Q: What does HSEsol give for the (10-10) surface of lonsdaleite (C) (P63/mmc) (8.7 Å film, hydrogen-capped)?
A: The computed energy gap is 2.9 eV.
As measured, bulk C (diamond, Fd-3m) has a band gap of 5.5 eV (300 K).

Q: What does DFT-LDA give for a two-dimensional crystal of tetragonal SnCuO2 (P4mm, No. 99) (4-layer-thick film) (remark: doubtful: the k-mesh, or the interpolation on it, may be too coarse)?
A: The vacuum work function is 5.2 eV.

Task: estimate the r2SCAN meta-GGA result for a phosphorus substitutional on sulfur (next to 2 Cd and 4 Mg) in tetragonal ordered Mg0.5Cd0.5S (P4/mmm, No. 123) (1 in every 16 substituted) (remark: doubtful: the moment doesn't fit the electron count, so bands are partly filled on this k-mesh).
Answer: total magnetization of the cell 0.629 Bohr magnetons and largest atomic spin magnetic moment 0.141 Bohr magnetons

Q: What does optB88-vdW give for a neutral native oxygen interstitial in tetragonal iridium oxide (P4_2/mnm, No. 136) (cell size N_atoms = 24)?
A: The near-Fermi-level density of states (DOS, window half-width ≈ 0.4 eV) is 0.470 states/eV per atom.

Task: estimate the DFT (PBEsol) result for the (100) surface plane of body-centered tetragonal zinc oxide (film thickness 11.0 Å).
Answer: E_vac − E_CBM 4.8 eV
In experiments on ZnO (P63mc), the electron affinity is 4.5 eV.

Task: estimate the DFT (PBE) result for monoclinic MgZn5O6 (Cm, No. 8).
Answer: computed maximum gap around the Fermi energy 1.073 eV and computed electronic gap between occupied and empty levels 1.073 eV

Q: What does PET-OMAD-S (machine-learned potential) give for Zn2BVAs4 (I-4) (remark: doubtful: the cell is unstable against strain in DFT)?
A: The modulus of rigidity (Hill average) is 16.71 GPa, the aggregate Young's modulus Y (VRH) is 46.88 GPa, the elastic tensor component C11 is 90.09 GPa, the elastic tensor component C12 is 71.31 GPa, the elastic tensor component C13 is 73.37 GPa and the elastic tensor component C33 is 115.4 GPa.

Q: What does r2SCAN meta-GGA give for monoclinic ordered Mg0.5Zn0.5SiN2 (Pc, No. 7) (remark: doubtful: it includes the strain energy of another functional's geometry)?
A: The E_mix (ref. ZnSiN2 and MgSiN2, both Pna21) is -3.540 meV per atom.

Task: estimate the DFT (PBE) result for the (010) surface plane of monoclinic Al6AsP2Sb3 (Cm, No. 8) (film thickness 12.4 Å).
Answer: E_vac − E_VBM 4.8 eV

Task: estimate the DFT (PBE) result for tetragonal Ta4Co8AlAg3 (I4/mmm, No. 139).
Answer: E_mix (ref. TaCo2Ag and TaCo2Al, both P4/mmm) 6.550 meV per atom

Q: What does PET-MAD-S 1.6 (machine-learned potential) give for the (11-20) surface plane of rhombohedral K4BePAs (R3m, No. 160) (film thickness 14.2 Å)?
A: The surface energy per unit area is 0.4 J m-2.

Q: What does DFT (PBEsol) give for a zinc substitutional in hcp cobalt (doped with 4.17% zinc)?
A: The near-Fermi-level density of states (DOS, window half-width ≈ 0.4 eV) is 0.985 states/eV per atom, the spin polarization around the Fermi energy is -47.23 %, the total magnetization of the cell is 35.61 Bohr magnetons and the largest atomic spin magnetic moment is 1.635 Bohr magnetons.

Q: What does PET-MAD-S 1.6 (machine-learned potential) give for the (010) surface plane of orthorhombic SnSi2 (Imm2, No. 44) (slab thickness 12.3 Å, H-passivated)?
A: The E_surf with the bulk solid and H2 molecules as reference states is 0.407 J m-2.

Task: estimate the RPBE result for a nitrogen substitutional on oxygen (site 7 of 8) in monoclinic ordered Hf0.25Zr0.25Ti0.5O2 (Pm, No. 6) (1 in every 16 substituted).
Answer: total magnetization of the cell 1.001 Bohr magnetons and largest atomic spin magnetic moment 0.529 Bohr magnetons

Task: estimate the DFT (PBEsol) result for the (0001) surface plane of corundum-type indium sulfide (film thickness 8.8 Å).
Answer: E_vac − E_VBM 6.8 eV

Task: estimate the PBE+D3(BJ) result for a neutral selenium-on-molybdenum antisite defect (site 4 of 4) in trigonal ordered MoS1.25Se0.75 (P3m1, No. 156) (cell size N_atoms = 36).
Answer: average displacement of first-nearest-neighbor atoms away from the defect site 0.130 Å and largest host-atom relaxation distance 0.207 Å